MnAgHF₆ (P1, no. 1); r²SCAN+U; conduction-band effective mass at 22° from [1−10]: 0.44 m₀; conduction-band effective mass at 22° from [011]: 1.8 m₀; conduction-band effective mass at 10° from [11−1]: 20 m₀
L12 Ir₃U; r²SCAN; real part of the relative permittivity at 633 nm: 8.4; ε″(633 nm): 21
SnU₃Cs₃Se₈ (R-3m, no. 166); r²SCAN+rVV10; U-projected spin moment magnitude from a calculation with spin-orbit coupling: 2.11 μ_B; net spin moment with SOC: 6.67 μB per formula unit
Sr4Ni (Cmce); r²SCAN+rVV10; real part of the relative permittivity at 633 nm: -7.8; ε″(633 nm): 8.9
AcTlSe₂ (R-3m, no. 166); r²SCAN+rVV10 shifted to the HSE06 gap; refractive index extrapolated to infinite wavelength: 2.59; high-frequency relative permittivity: 6.73; n at 589 nm: 2.82; long-wavelength birefringence: 0.014; double refraction for 589 nm light: 0.014; direct absorption edge (α = 1 μm⁻¹): 2.95 eV
CuVTi (P4/nmm, no. 129); r²SCAN + SOC; orbital moment μL of Ti for spins parallel to the c axis: -0.003 μ_B; orbital moment μL of V for spins parallel to the c axis: -0.012 μ_B; orbital magnetic moment of titanium with spins along [110]: -0.003 μ_B; orbital magnetic moment of vanadium with spins along [110]: -0.013 μ_B
KSnS3 (P-1); r²SCAN+rVV10; electron density-of-states effective mass: 0.96 m₀; effective conduction band density of states (300 K): 2.4e+19 cm⁻³; energy offset of the second conduction band from the first: 0.64 eV; hole mass: 2.1 m₀; hole DOS effective mass: 3.4 m₀; effective density of states for holes at T = 300 K: 1.6e+20 cm⁻³
stannite copper manganese tin selenide; HSE06; computed minimum vertical gap between the valence and conduction bands: 0.86 eV; vs observed: Cu2MnSnSe4 (kesterite, I-4): band gap 0.88 eV (direct)
Mg₂Sc₂Y (Cmcm, no. 63); r²SCAN; local magnetic moment on Y: 0.15 μ_B
Al₂Au₈Mn (P-1, no. 2); r²SCAN; incompressibility: 128 GPa
Zr3ZnN (Pm-3m); r²SCAN; incompressibility: 150 GPa
NiGdBr (P-3m1, no. 164); r²SCAN+rVV10; ΔEf: -1.16 eV per atom